First-principles data

SnZnSe2 (R3m)
functional: r2SCAN+D3(BJ)
lowest zone-center optical phonon frequency (negative if imaginary): 36.81 1/cm

STi (P6<sub>3</sub>/mmc), ε<sub>biax</sub> = -1.6% in the (10-10) plane
functional: LDA
remark: without LO-TO splitting
maximum zone-center phonon frequency (no LO-TO splitting): 388 1/cm

AlHfNiRu (F-43m)
functional: GGA-PBEsol
average DOS within approximately ±0.2 eV of the Fermi level: 0.638 states/eV per atom
mean Fermi velocity ⟨v<sub>F</sub>⟩: 4.083 10⁵ m/s
polycrystalline shear modulus in the Voigt-Reuss-Hill approximation: 54.45 GPa
isotropic Young's modulus in the Voigt–Reuss–Hill (VRH) scheme: 149.3 GPa
elastic constant C<sub>11</sub>: 225.6 GPa
elastic constant C<sub>12</sub>: 175.6 GPa

TiMo2RuN4 (P-3m1)
functional: HSE06
formation energy per atom: -0.45 eV per atom